Calculated properties

Q: What does LAK on r2SCAN geometries give for Zn2SnO4 (P4122) with Mo on 6.25% of the Zn sites (1.5×10²¹ cm⁻³) (periodic array of neutral dopants, site beside 6 O, at the undoped r2SCAN lattice, no spin-orbit coupling) (remark: the same calculation in HSE06 missed its lab check)?
A: The calculated change in the band gap on doping (between the host-like band edges) is 0.094 eV.

Task: estimate the LAK on r2SCAN geometries result for a Ga atom (bonded to 5 O at 1.85 to 2.07 Å) in a-InGaO (In:Ga = 2:1) (pristine structure from quench run 5) (remark: such values missed their lab check; a learned potential made the glass).
Answer: quadrupole coupling C_Q of ⁷¹Ga 13.5 MHz